{"formula": "CoLa3Ge3", "sg": "C2/m, #12", "xc": "r²SCAN", "formation energy per atom [eV per atom]": -0.8}
{"formula": "Ba3Np2PuO9", "sg": "C2/m", "xc": "r²SCAN", "formation energy per atom [eV per atom]": -3.4}
{"formula": "Tl2U3O14Te2", "sg": "P-1, #2", "xc": "r²SCAN", "formation energy per atom [eV per atom]": -2.3}
{"formula": "BaOsTeO6", "sg": "P312", "xc": "r²SCAN", "formation energy per atom [eV per atom]": -1.7}